diffusion of the pair of substitutional Cl and a vacancy on Si sites along the (011) twin boundary in C54 TiSi2, with a the shortest axis and c the longest / DFT-PBEsol (remark: not checked against measurements) / segregation energy referenced to the identical defect in bulk TiSi₂ (negative values favor segregation): -1.01 eV